Computed values

wurtzite CdSe [P6₃mc], +6.75% shear strain between [0001] and [11-20] by hybrid DFT (HSE06) → mean electron effective mass 0.11 electron masses [measured: unstrained CdSe (P63mc): electron mass 0.13 m_e (at Γ)]
tetragonal LaVO4 [I41/amd], +2% uniaxial strain along [100] by DFT (PBEsol) → mean electron effective mass 1.20 electron masses
F₆InSb [R3̄], -1.5% biaxial strain in the (0001) plane by DFT (PBEsol) (remark: doubtful) → mean electron effective mass 0.66 electron masses
C4H6I2N2Zn [Cmcm], at 2 GPa by r2SCAN+D3(BJ) (remark: doubtful) → mean electron effective mass 2.19 electron masses
15R-SZn, -1.5% uniaxial strain along [0001] by DFT (PBEsol) → mean electron effective mass 0.17 electron masses [measured: unstrained SZn (phase not stated): electron mass 0.28 m_e (at Γ)]
C₂₀H₁₇ClN₂O₄ [P1], at 2 GPa by MGGAC (remark: doubtful) → mean electron effective mass 5.03 electron masses
Ga2Al3B3N8 [P-6m2] by v2-sregTM → mean electron effective mass 0.79 electron masses
Ag₂MgS₄Sn [I222] by DFT (r2SCAN) → mean electron effective mass 0.39 electron masses
Li₃O₄V [I4̄2m] by WC (remark: doubtful) → mean electron effective mass 4.42 electron masses
AlCs₂H₆Li [Fm3̄m] by TASK → mean electron effective mass 0.48 electron masses
AsBeCaH [P3m1], on the lattice of CaBePH by r2SCAN+SOC → mean electron effective mass 0.54 electron masses
MgPb3TeSe3 [Pm] by DFT (r2SCAN) → mean electron effective mass 0.15 electron masses
C32H26P2O4 [P-1] by rVV10 → mean electron effective mass 2.04 electron masses
GeSi₅ [C222], +3% biaxial strain in the (001) plane, other dimensions held by rSCAN → mean electron effective mass 0.27 electron masses
Ga₂Ge₂O₇ [C2/c] by DFT (LDA) → mean electron effective mass 0.30 electron masses
CsScSSe [R3m] by DFT (PBEsol) → mean electron effective mass 0.49 electron masses
Al₂BaO₆Zr [R32], on the lattice of BaAl2TiO6 by hybrid DFT (HSE06) → mean electron effective mass 1.51 electron masses
Al₂Be₈CoIr [P4̄m2], +0.5% uniaxial strain along [100] by LAK (remark: doubtful) → mean electron effective mass 0.38 electron masses
ordered MoS₁.₅Te₀.₂₅Se₀.₂₅ [Pm] by GFN1-xTB (tight binding) (remark: doubtful: it relaxed to a cell whose proportions differ from the given one's by over 8%) → mean electron effective mass 0.84 electron masses
Se₂Te [C2] by DFT (LDA) → mean electron effective mass 0.11 electron masses
ordered Cd₀.₈Hg₀.₂S₀.₈Te₀.₂ [Imm2] by DFT (PBEsol) (remark: doubtful: the gap is so narrow that the bands may be inverted) → mean electron effective mass 0.05 electron masses
CdPbS₃SeSn₂ [Cm] by MGGAC → mean electron effective mass 0.28 electron masses
HfK₂Li₂S₄ [C2/m], on the lattice of K2Li2HfSe4 by hybrid DFT (HSE06) (remark: doubtful) → mean electron effective mass 0.62 electron masses
ordered RbO₂I₀.₂₅Cl₀.₇₅ [Imm2], +2% uniaxial strain along [010], other dimensions held by DFT (PBEsol) (remark: doubtful) → mean electron effective mass 0.85 electron masses
O1-NiO₂, +0.8% uniaxial strain along [1-100] by optB88-vdW (remark: doubtful: it relaxed to a cell whose proportions differ from the given one's by over 8%) → mean electron effective mass 0.77 electron masses
C₁₄H₁₂O₈S₄ [P1̄], +3.6% uniaxial strain along [100], other dimensions held by rVV10 (remark: doubtful) → mean electron effective mass 3.31 electron masses
F₃P [Ama2], -1.5% biaxial strain in the (100) plane by r2SCAN+D3(BJ) → mean electron effective mass 2.00 electron masses
NaO₉Rb₂Ta₃ [P3̄m1], on the lattice of K2NaTa3O9 by TASK → mean electron effective mass 0.43 electron masses
C10H3Br2Cl2IN2 [P1] by r2SCAN+rVV10 (remark: doubtful) → mean electron effective mass 5.45 electron masses
PbGeBr4 [C2/m] by rVV10 → mean electron effective mass 0.36 electron masses
ordered Mg₀.₅Cd₀.₅S [P4̄m2] by MS0 → mean electron effective mass 0.25 electron masses
alpha-AlF₃ by DFT (PBEsol) → mean electron effective mass 0.55 electron masses